ilmenite-type magnesium metasilicate by PBEsol (remark: doubtful: it includes the strain energy of another functional's geometry) => ΔH_f -2.84 eV atom⁻¹; vs measured: formation enthalpy = -1490 kJ/mol (ilmenite, 298 K)